Computed values

RPBE//r²SCAN+rVV10 run on α-cristobalite SiO2(101) with a single-silanol surface concentration of 4.9 × 10¹⁴ cm⁻², reaction Ge-O-H* + ZnEt2 → Ge-O-ZnEt* + C2H6 (next cycle's ligand exchange; following O-H* + GeCl4 → O-GeCl3* + HCl and then O-GeCl3* + H2O → O-GeCl2(OH)* + HCl and then O-GeCl2(OH)* + H2O → O-GeCl(OH)2* + HCl and then O-GeCl(OH)2* + H2O → O-Ge(OH)3* + HCl; the grafted Ge is bonded to one O of the surface), cell area 1.63 nm² (remark: not checked against measurements; other bonds change too) finished: overall reaction energy ΔE (isolated reactants → isolated products) = -0.94 eV, pre-desorption reaction energy E_rxn (vs. separated reactants) = -0.71 eV, energy required to desorb the gaseous product = -0.24 eV
rev-vdW-DF2 run on HCOOH(ads) → HCOO(ads) + H(ads) on Mo(110) at a CH2CHCHCH2 precoverage of 1.8 nm⁻², supercell area of 1.12 nm² (remark: not checked against measurements; the layer has a lower arrangement that the search missed) finished: reaction energy relative to isolated adsorbed species, without coadsorbate interactions = -1.45 eV
r²SCAN+rVV10 run on bare bixbyite Sc2O3(111), ligand transfer O* + SOCl2 → O-SOCl* + Cl*, which hands Cl to a top Sc atom (originally bonded to 5 O), 1.67 nm² cell (remark: not checked against measurements; the ligand ends on another atom) finished: energy of the product relative to the separated reactants = -3.21 eV, reaction energy relative to the separated reactants, at the most favorable site found = -3.42 eV
optB88-vdW//rev-vdW-DF2 run on dissociation of adsorbed CH2OH into adsorbed CH2 and OH on the Al-terminated Ni2Al3(10-11) surface (remark: not checked against measurements) finished: reaction energy relative to isolated adsorbed species, without coadsorbate interactions = -1.84 eV